## P substituting for Cu at the Σ5 (210)[001] symmetric tilt grain boundary in fcc Cu, one P atom per 0.14 nm² of boundary, pulled along its normal at 0 K with the lateral lattice held, 30-site bicrystal 3.6 Å across at its narrowest with boundaries 12 Å apart, strain counted from the clean bicrystal's length, tension positive
PBEsol results
σ_nn(ε = 0%): 2.5 GPa
σ_nn(ε = 3%): 7.9 GPa
σ_nn(ε = 6%): 12.0 GPa
σ_nn(ε = 9%): 14.8 GPa
σ_nn(ε = 10.5%): 15.9 GPa
σ_nn(ε = 11.25%): 16.4 GPa